First-principles data

r2SCAN with semicore states predicts that an O atom (bonded to 1 In and 3 Zn at 1.92 to 2.13 Å) in amorphous oxide with a metal composition of In:Ga:Zn = 2:1:2 (defect-free, quenched sample 5) (remark: such values missed their lab check; a learned potential made the glass) has a ¹⁷O QCC (C_Q) of -1.97 MHz.
HSE06 on r2SCAN geometries predicts that an O atom (bonded to 1 In and 3 Zn; 2.16 Å from the defect) at an O vacancy with one H 2.6 Å away (charge -1; as H on metal; the missing O was bonded to 3 In and 1 Zn; the metals nearest to the vacant site are In at 1.8 Å, Zn at 2.3 Å, In at 2.3 Å, In at 2.6 Å and Zn at 2.8 Å) in amorphous oxide with a metal composition of In:Ga:Zn = 2:1:3 (remark: such values missed their lab check; a learned potential made the glass; it may ionize in a larger cell; metals trap two of the electrons, and in HSE06 such forms are almost never as stable as charge +1) has a ¹⁷O QCC (C_Q) of 1.82 MHz.
HSE06 on r2SCAN geometries predicts that an O atom (bonded to 2 In, 1 Ga and 1 Zn; 3.45 Å from the defect) at an O vacancy holding one H (charge +1; as H on metal; the missing O was bonded to 2 In and 2 Ga; nearest metals In at 2.1 Å, Ga at 2.2 Å, Ga at 2.4 Å, In at 2.5 Å and Zn at 2.9 Å) in amorphous oxide with a metal composition of In:Ga:Zn = 2:3:1 (remark: such values missed their lab check; a learned potential made the glass) has a ¹⁷O QCC (C_Q) of -2.49 MHz.
LAK on r2SCAN geometries gives an O atom (bonded to 1 In and 2 Ga at 1.85 to 2.15 Å) in amorphous ternary oxide containing indium and gallium in a mole ratio of 2 to 1 (defect-free, quenched sample 3) (remark: such values missed their lab check; a learned potential made the glass) a ¹⁷O QCC (C_Q) of 2.83 MHz.
LAK on r2SCAN geometries predicts that an O atom (bonded to 3 Ga at 1.87 to 2.03 Å) in amorphous oxide with a metal composition of In:Ga:Zn = 1:4:1 (defect-free, quenched sample 4) (remark: such values missed their lab check; a learned potential made the glass) has a ¹⁷O QCC (C_Q) of 5.28 MHz.
LAK on r2SCAN geometries gives an O atom (bonded to 1 In, 1 Ga and 1 Zn at 1.79 to 2.06 Å) in amorphous oxide with a metal composition of In:Ga:Zn = 3:2:1 (defect-free, quenched sample 6) (remark: such values missed their lab check; a learned potential made the glass; the sign means little, as η is near 1) a ¹⁷O QCC (C_Q) of -3.31 MHz.
LAK on r2SCAN geometries predicts that an O atom (bonded to 3 In; 2.72 Å from the defect) at an O vacancy holding two H (charge 0; as two H on metals; the missing O was bonded to 4 In; nearest metals In at 2.1 Å, In at 2.2 Å, In at 2.3 Å, In at 2.4 Å and Ga at 3.2 Å) in amorphous In-Ga-Zn oxide (In:Ga:Zn = 4:1:1) (remark: such values missed their lab check; a learned potential made the glass) has a ¹⁷O QCC (C_Q) of 5.07 MHz.
LAK on r2SCAN geometries gives an O atom (bonded to 3 In; 3.61 Å from the defect) at an O vacancy (charge 0; the missing O was bonded to 3 In and 1 Ga; nearest metals In at 1.8 Å, In at 2.0 Å, Ga at 2.1 Å, In at 2.7 Å and Ga at 3.7 Å) in amorphous ternary oxide containing indium and gallium in a mole ratio of 3 to 1 (remark: such values missed their lab check; a learned potential made the glass; it may ionize in a larger cell; the sign means little, as η is near 1) a ¹⁷O QCC (C_Q) of -2.59 MHz.
r2SCAN meta-GGA predicts that an O atom (neighbours Zn at 1.88 Å (which has 3 O), In at 2.06 Å (4 O), In at 2.12 Å (5 O); 2.43 Å from the defect) at an O vacancy (charge +2; the missing O was bonded to 3 In and 1 Ga; nearest metals In at 2.4 Å, In at 2.5 Å, Ga at 2.6 Å, In at 2.8 Å and Zn at 3.4 Å) in amorphous oxide with a metal composition of In:Ga:Zn = 5:1:6 (remark: such values missed their lab check; a learned potential made the glass) has a ¹⁷O QCC (C_Q) of 4.41 MHz and a η (EFG) of 0.06.
LAK on r2SCAN geometries predicts that an O atom (bonded to 4 In at 2.13 to 2.24 Å) in non-crystalline In$_2$O$_3$ (defect-free, quenched sample 6) (remark: such values missed their lab check; a learned potential made the glass) has a ¹⁷O QCC (C_Q) of -2.92 MHz.
r2SCAN with semicore states gives an O atom (bonded to 3 Ga at 1.80 to 2.25 Å) in amorphous ternary oxide containing gallium and zinc in a mole ratio of 5 to 1 (defect-free, quenched sample 6) (remark: such values missed their lab check; a learned potential made the glass) a ¹⁷O QCC (C_Q) of 4.97 MHz.
HSE06 on r2SCAN geometries predicts that an O atom (neighbours Zn at 1.88 Å (which has 4 O), Zn at 1.95 Å (4 O), Zn at 1.99 Å (4 O), Zn at 2.02 Å (4 O); 2.68 Å from the defect) at an O vacancy with one H 2.3 Å away (charge -1; as H on metal; the missing O was bonded to 2 Ga and 1 Zn; the metals nearest to the vacant site are Ga at 1.6 Å, Ga at 1.8 Å, Zn at 2.5 Å, Zn at 2.9 Å and Zn at 3.3 Å) in amorphous ternary oxide containing gallium and zinc in a mole ratio of 1 to 5 (remark: such values missed their lab check; a learned potential made the glass; metals trap two of the electrons, and in HSE06 such forms are almost never as stable as charge +1) has a ¹⁷O QCC (C_Q) of 2.39 MHz and a η (EFG) of 0.47.
LAK on r2SCAN geometries gives an O atom (bonded to 3 Ga; 2.73 Å from the defect) at interstitial H (charge -1; as H on metal; nearest metals Ga at 1.6 Å, Zn at 1.7 Å, Zn at 2.7 Å, Ga at 2.7 Å and Ga at 3.2 Å) in amorphous Ga-Zn oxide (Ga:Zn = 1:1) (remark: such values missed their lab check; a learned potential made the glass; usually not the lowest form at this charge; includes a lasting rearrangement of the glass) a ¹⁷O QCC (C_Q) of 4.92 MHz.
HSE06 on r2SCAN geometries gives an O atom (bonded to 2 In and 1 Ga; 2.74 Å from the defect) at interstitial H (charge -1; as a hydroxyl; nearest metals Ga at 2.4 Å, Ga at 2.5 Å, In at 2.6 Å, Ga at 3.0 Å and Ga at 3.1 Å) in amorphous ternary oxide containing indium and gallium in a mole ratio of 1 to 5 (remark: such values missed their lab check; a learned potential made the glass; metals trap two of the electrons, and in HSE06 such forms are almost never as stable as charge +1) a ¹⁷O QCC (C_Q) of 3.63 MHz.
LAK on r2SCAN geometries predicts that an O atom (bonded to 1 In and 2 Ga at 1.87 to 2.18 Å) in amorphous ternary oxide containing indium and gallium in a mole ratio of 1 to 2 (defect-free, quenched sample 7) (remark: such values missed their lab check; a learned potential made the glass) has a ¹⁷O QCC (C_Q) of 5.65 MHz.
r2SCAN with semicore states gives an O atom (bonded to 1 Ga and 2 Zn at 1.87 to 2.06 Å) in amorphous ternary oxide containing gallium and zinc in a mole ratio of 1 to 2 (defect-free, quenched sample 7) (remark: such values missed their lab check; a learned potential made the glass) a ¹⁷O QCC (C_Q) of -3.10 MHz.
HSE06 on r2SCAN geometries predicts that an O atom (bonded to 1 In, 1 Ga and 1 Zn; to 1 In, 2 Ga and 1 Zn without the defect; 3.15 Å from the defect) at an O vacancy with one H 2.1 Å away (charge -1; as H on metal; the missing O was bonded to 1 In, 1 Ga and 1 Zn; the metals nearest to the vacant site are Zn at 1.5 Å, Ga at 1.6 Å, In at 2.4 Å, Ga at 3.1 Å and Zn at 3.3 Å) in amorphous In-Ga-Zn oxide (In:Ga:Zn = 1:3:2) (remark: such values missed their lab check; a learned potential made the glass; the structure isn't a minimum in HSE06; metals trap two of the electrons, and in HSE06 such forms are almost never as stable as charge +1) has a ¹⁷O QCC (C_Q) of -3.31 MHz.
r2SCAN meta-GGA gives an O atom (bonded to 3 Ga; 1.66 Å from the defect) at interstitial H (charge -1; as a hydroxyl; nearest metals Ga at 2.4 Å, In at 2.5 Å, In at 2.6 Å, Ga at 2.6 Å and Ga at 2.8 Å) in amorphous In-Ga oxide (In:Ga = 1:1) (remark: such values missed their lab check; a learned potential made the glass; it may ionize in a larger cell; metals trap two of the electrons, and in HSE06 such forms are almost never as stable as charge +1; includes a lasting rearrangement of the glass) a ¹⁷O QCC (C_Q) of 4.80 MHz and a η (EFG) of 0.78.
HSE06 on r2SCAN geometries gives an O atom (bonded to 1 Ga and 2 Zn; 3.90 Å from the defect) at interstitial H (charge +1; as a hydroxyl; nearest metals Ga at 2.4 Å, Ga at 2.5 Å, Zn at 2.8 Å, In at 3.4 Å and Zn at 3.5 Å) in amorphous In-Ga-Zn oxide (In:Ga:Zn = 1:3:6) (remark: such values missed their lab check; a learned potential made the glass) a ¹⁷O QCC (C_Q) of 5.47 MHz.
r2SCAN meta-GGA gives an O atom (bonded to 3 In and 1 Zn; 3.98 Å from the defect) (the lower in coupling of 2 such) at interstitial H (charge +1; as a hydroxyl; nearest metals In at 2.6 Å, In at 2.7 Å, In at 2.7 Å, In at 2.8 Å and In at 2.8 Å) in amorphous ternary oxide containing indium and zinc in a mole ratio of 5 to 1 (remark: such values missed their lab check; a learned potential made the glass) a ¹⁷O QCC (C_Q) of 2.35 MHz and a η (EFG) of 0.30.
HSE06 on r2SCAN geometries gives an O atom (bonded to 3 In; 3.19 Å from the defect) at an O vacancy (charge 0; the missing O was bonded to 3 In and 1 Ga; nearest metals Ga at 1.7 Å, In at 1.9 Å, In at 2.4 Å, In at 2.9 Å and In at 3.5 Å) in amorphous oxide with a metal composition of In:Ga:Zn = 10:1:1 (remark: such values missed their lab check; a learned potential made the glass) a ¹⁷O QCC (C_Q) of 6.27 MHz.
HSE06 on r2SCAN geometries gives an O atom (bonded to 2 In and 1 Ga; 3.53 Å from the defect) at an O vacancy holding one H (charge -1; as H on metal; the missing O was bonded to 4 In; nearest metals In at 1.8 Å, In at 1.9 Å, In at 2.1 Å, In at 2.8 Å and Ga at 3.7 Å) in amorphous oxide with a metal composition of In:Ga:Zn = 5:1:3 (remark: such values missed their lab check; a learned potential made the glass; it may ionize in a larger cell; metals trap two of the electrons, and in HSE06 such forms are almost never as stable as charge +1) a ¹⁷O QCC (C_Q) of 4.66 MHz.
r2SCAN with semicore states gives an O atom (bonded to 1 Ga and 2 Zn at 1.81 to 1.94 Å) in amorphous ternary oxide containing gallium and zinc in a mole ratio of 2 to 1 (defect-free, quenched sample 6) (remark: such values missed their lab check; a learned potential made the glass) a ¹⁷O QCC (C_Q) of 4.14 MHz.
HSE06 on r2SCAN geometries gives an O atom (bonded to 1 In and 3 Zn; 2.79 Å from the defect) at interstitial H (charge -1; as H on metal; nearest metals Zn at 1.7 Å, Zn at 1.8 Å, Zn at 2.2 Å, Zn at 2.7 Å and Zn at 2.7 Å) in amorphous ternary oxide containing indium and zinc in a mole ratio of 1 to 5 (remark: such values missed their lab check; a learned potential made the glass; usually not the lowest form at this charge) a ¹⁷O QCC (C_Q) of 1.37 MHz.
HSE06 on r2SCAN geometries gives an O atom (bonded to 2 In and 1 Ga; 3.96 Å from the defect) at an O vacancy with one H 2.2 Å away (charge -1; as H on metal; the missing O was bonded to 2 Ga and 1 Zn; the metals nearest to the vacant site are Ga at 1.6 Å, Ga at 1.6 Å, Zn at 2.1 Å, Ga at 3.2 Å and Zn at 3.4 Å) in amorphous InGaZnO$_4$ generated with a cooling rate of 3 K/ps (remark: such values missed their lab check; a learned potential made the glass; metals trap two of the electrons, and in HSE06 such forms are almost never as stable as charge +1) a ¹⁷O QCC (C_Q) of 5.97 MHz.
LAK on r2SCAN geometries predicts that an O atom (bonded to 1 In, 1 Ga and 1 Zn; to 1 In, 2 Ga and 1 Zn without the defect; 2.36 Å from the defect) at an O vacancy holding one H (charge -1; as H on metal; the missing O was bonded to 1 In and 2 Ga; nearest metals Ga at 1.9 Å, Ga at 2.0 Å, In at 2.3 Å, In at 3.0 Å and Zn at 3.5 Å) in amorphous oxide with a metal composition of In:Ga:Zn = 2:1:1 (remark: such values missed their lab check; a learned potential made the glass; it may ionize in a larger cell; metals trap two of the electrons, and in HSE06 such forms are almost never as stable as charge +1) has a ¹⁷O QCC (C_Q) of 4.05 MHz.
LAK on r2SCAN geometries gives an O atom (bonded to 3 In and 1 Zn; 2.36 Å from the defect) at an O vacancy with two H 4.3 Å away (charge 0; as two H on metals; the missing O was bonded to 4 In; the metals nearest to the vacant site are In at 2.2 Å, In at 2.7 Å, In at 2.7 Å, In at 2.9 Å and Zn at 3.0 Å) in amorphous ternary oxide containing indium and zinc in a mole ratio of 1 to 2 (remark: such values missed their lab check; a learned potential made the glass; includes a lasting rearrangement of the glass) a ¹⁷O QCC (C_Q) of 2.13 MHz.
r2SCAN with semicore states gives an O atom (bonded to 3 In at 2.08 to 2.15 Å) in amorphous In-Zn oxide (In:Zn = 1:1) (defect-free, quenched sample 6) (remark: such values missed their lab check; a learned potential made the glass) a ¹⁷O QCC (C_Q) of 5.36 MHz.
HSE06 on r2SCAN geometries gives an O atom (bonded to 2 In and 1 Ga; 3.47 Å from the defect) at interstitial H (charge +1; as a hydroxyl; nearest metals Ga at 2.5 Å, Ga at 2.5 Å, Zn at 2.9 Å, In at 3.0 Å and In at 3.9 Å) in amorphous In-Ga-Zn oxide (In:Ga:Zn = 1:2:1) (remark: such values missed their lab check; a learned potential made the glass) a ¹⁷O QCC (C_Q) of 5.97 MHz.
r2SCAN meta-GGA predicts that an O atom (bonded to 3 Ga; 2.86 Å from the defect) at an O vacancy holding one H (charge -1; as H on metal; the missing O was bonded to 3 Ga; nearest metals Ga at 1.4 Å, Ga at 1.5 Å, Ga at 2.6 Å, Ga at 2.8 Å and Ga at 3.4 Å) in non-crystalline Ga$_2$O$_3$ (remark: such values missed their lab check; a learned potential made the glass; the structure isn't a minimum in HSE06; metals trap two of the electrons) has a ¹⁷O QCC (C_Q) of 4.25 MHz and a η (EFG) of 0.73.